Computed values

Q: What does DFT-PBEsol give for monoclinic AlTl2F6 [C2/m]?
A: The electronic density of states near the Fermi level (within about 0.2 eV) is 0.342 states/eV per atom, the shear modulus (VRH average) is 15.16 GPa, the Hill Young's modulus EH is 40.97 GPa, the Poisson's ratio (Hill) is 0.351, the polycrystalline P-wave velocity is 3.133 km/s and the speed of sound (shear waves, polycrystal) is 1.499 km/s.

Q: What does DFT (LDA) give for hexagonal CuNi6Ge [P-6m2] (uniaxial strain ε = +3% along [1-100])?
A: The electronic density of states near the Fermi level (within about 0.2 eV) is 1.427 states/eV per atom, the spin polarization around the Fermi energy is -25.16 % and the maximum site-projected spin moment is 0.177 μ_B.

Task: estimate the TPSS result for tetragonal InAg4Sc5 [P4/mmm] (under biaxial strain of +0.75% in the (001) plane).
Answer: electronic density of states near the Fermi level (within about 0.2 eV) 0.884 states/eV per atom

Task: estimate the DFT-r2SCAN result for tetragonal AlCo5 [P4/mmm].
Answer: electronic density of states near the Fermi level (within about 0.2 eV) 0.908 states/eV per atom, spin polarization around the Fermi energy -68.90 % and maximum site-projected spin moment 2.019 μ_B

Q: What does PBEsol+U+SOC give for tetragonal MnCsOSe [P4/nmm] (remark: not the ground state)?
A: The electronic density of states near the Fermi level (within about 0.2 eV) is 0.931 states/eV per atom, the maximum site-projected spin moment is 4.430 μ_B and the maximum absolute m_orb over all atomic sites is 0.068 μ_B.

Task: estimate the PBEsol+SOC result for MnCo2Ge [Fm-3m] (+1.5% biaxial strain in the (001) plane).
Answer: electronic density of states near the Fermi level (within about 0.2 eV) 0.320 states/eV per atom, maximum site-projected spin moment 3.008 μ_B and maximum absolute m_orb over all atomic sites 0.029 μ_B
Measurements on unstrained MnCo2Ge (Fm-3m) find an ordered moment of 3.61 μB (for Mn, spin moment, neutron scattering).

Task: estimate the DFT-r2SCAN result for AlRh [C2/m] (on the lattice of AlCu).
Answer: electronic density of states near the Fermi level (within about 0.2 eV) 0.473 states/eV per atom

Task: estimate the DFT-HSE06 result for hcp Ru.
Answer: electronic density of states near the Fermi level (within about 0.2 eV) 0.597 states/eV per atom and Fermi velocity averaged over the Fermi surface 9.110 10⁵ m/s

Q: What does DFT-PBEsol give for monoclinic Cu2NiTi [P21/m] ((001) plane strained biaxially by +1%, remaining dimensions unchanged)?
A: The electronic density of states near the Fermi level (within about 0.2 eV) is 0.687 states/eV per atom, the ΔE vs. the undeformed cell is 2.905 meV per atom and the mean in-plane stress (negative in compression) is 3.706 GPa.

Q: What does BLYP give for monoclinic HfW2ZrC4 [C2/m]?
A: The electronic density of states near the Fermi level (within about 0.2 eV) is 0.311 states/eV per atom.

Task: estimate the r2SCAN+D3(BJ) result for cubic Ag3Cd [Pm-3m].
Answer: electronic density of states near the Fermi level (within about 0.2 eV) 0.261 states/eV per atom and Fermi velocity averaged over the Fermi surface 13.35 10⁵ m/s

Task: estimate the DFT-PBEsol result for tetragonal In3CuLu4 [P4/mmm].
Answer: electronic density of states near the Fermi level (within about 0.2 eV) 0.686 states/eV per atom